Simulation summary

When a Ni interstitial in NiSi$_{2}$ (space group Fm$\bar{3}$m) is calculated with RPBE (remark: the same calculation in r2SCAN missed its lab check on diffusion in compounds; which defect holds an off-stoichiometry is unsure), the E$_{a}$ of diffusion including the defect formation energy, stoichiometric compound at 300 °C is 3.57 eV.

When halite-type AlN with lutetium replacing 25% of the host cations (stress-free, one quasi-random Al36Lu12N48 cell) is calculated with HSE06 on r2SCAN+rVV10 geometries (remark: not checked against measurements), the VBM position with the wurtzite VBM as zero, anion-aligned is 1.02 eV and the shift of the conduction band minimum from its wurtzite-phase value, referenced to the anions is -0.44 eV.